First-principles data

When Zn₂SnPbAs₂Sb₂ (Ama2) is calculated with HSE06 hybrid DFT (remark: doubtful: it includes the strain energy of another functional's geometry), the ΔH_f is -0.09 eV atom⁻¹. We ran WC on MoSbF₆ (R3̄) (remark: doubtful: it includes the strain energy of another functional's geometry) and found that its ΔH_f is -2.21 eV atom⁻¹. When Co2Cu4AgAl (Pmm2) is calculated with MACE-MPA-0 (machine-learned potential), the ΔH_f is 0.06 eV atom⁻¹. When MnAl2PbO6 (R3) is calculated with DFT (PBEsol) (remark: not the ground state), the ΔH_f is -2.15 eV atom⁻¹. When SnBr2 (P42/mnm) is calculated with rev-vdW-DF2, the ΔH_f is -0.99 eV atom⁻¹. Measurements on SnBr2 (Pnma) find a formation enthalpy of -61 kcal/mol. We ran r2SCAN+D3(BJ) on ZrTeS₄ (P2/m) and found that its ΔH_f is -0.92 eV atom⁻¹. When Mo₅S₂Se₄Te₄ (P3m1) is calculated with HSE06 hybrid DFT (remark: doubtful: it includes the strain energy of another functional's geometry), the ΔH_f is -0.32 eV atom⁻¹. We ran SevenNet-l3i5 (machine-learned potential) on TaNbAs₂P₂ (Pm) and found that its ΔH_f is -0.59 eV atom⁻¹. When C₃Se₈ (P1̄) is calculated with PET-OMat-S+D3(BJ) (machine-learned potential), the ΔH_f is 0.41 eV atom⁻¹. When SrRhIrGe2 (I-4m2) is calculated with vdW-DF-cx, the ΔH_f is -0.72 eV atom⁻¹. We ran PET-OMat-S (machine-learned potential) on Yb4SiSe3 (P2/c) and found that its ΔH_f is -1.51 eV atom⁻¹. We ran HSE06 hybrid DFT on PtBi2SnO6 (R3) and found that its ΔH_f is -0.78 eV atom⁻¹. We ran DFT-LDA on Co4In3Sn2Sb (P3m1) (remark: doubtful: it includes the strain energy of another functional's geometry) and found that its ΔH_f is 0.00 eV atom⁻¹. When TiVS2 (P312) is calculated with r2SCAN meta-GGA, the ΔH_f is -1.30 eV atom⁻¹. When YNi2Pb (P63/mmc) is calculated with HSE06 hybrid DFT (remark: doubtful: it includes the strain energy of another functional's geometry), the ΔH_f is -0.40 eV atom⁻¹. We ran DFT (PBEsol) on Ta3Ir3Cu4 (P3m1) and found that its ΔH_f is 0.14 eV atom⁻¹. We ran rMS-RPBEl on ScRuSn₅ (P4/mmm) and found that its ΔH_f is -0.24 eV atom⁻¹. When La₂PdZnSb₂O₂ (P4̄m2) is calculated with MS-PBEl (remark: doubtful: it includes the strain energy of another functional's geometry), the ΔH_f is -1.82 eV atom⁻¹. When VAu (Pm-3m) is calculated with r2SCAN meta-GGA, the ΔH_f is -0.01 eV atom⁻¹. We ran DFT (PBEsol) on BeCdZn₂TeSe₃ (Pm) and found that its ΔH_f is -0.54 eV atom⁻¹. When Cs₅KP₂ (P6̄m2) is calculated with DFT (PBEsol), the ΔH_f is -0.19 eV atom⁻¹. When Mn₂B₃ (P6₃/mmc) is calculated with HSE06 hybrid DFT, the ΔH_f is 0.44 eV atom⁻¹. When BaLa₂O₄ (Cmcm) is calculated with MACE-MPA-0 (machine-learned potential), the ΔH_f is -3.30 eV atom⁻¹. We ran r2SCAN meta-GGA on CaMg₂CdTe₃Se (Cmcm) and found that its ΔH_f is -1.11 eV atom⁻¹. When PbCd₃Te₄ (R3m) is calculated with DFT (PBEsol), the ΔH_f is -0.29 eV atom⁻¹. When HfSHCl (R3m) is calculated with rev-vdW-DF2, the ΔH_f is -1.50 eV atom⁻¹. We ran BEEF-vdW on In₄Sn₄Bi₃Sb (P4̄3m) and found that its ΔH_f is 0.09 eV atom⁻¹. When PuCo₃C (Pm3̄m) is calculated with DFT (PBEsol), the ΔH_f is -0.03 eV atom⁻¹. We ran DFT (PBEsol) on TaW₇ (Immm) and found that its ΔH_f is -0.05 eV atom⁻¹. We ran SG4 on TlInCuCl₂Br₂ (Cmcm) (remark: doubtful: it includes the strain energy of another functional's geometry) and found that its ΔH_f is -0.63 eV atom⁻¹. We ran r2SCAN meta-GGA on Mn₂Pb₃Se₃Te₂ (R3̄m) and found that its ΔH_f is -0.61 eV atom⁻¹. When ScNiGa5 (P4/mmm) is calculated with mBEEF, the ΔH_f is -0.52 eV atom⁻¹.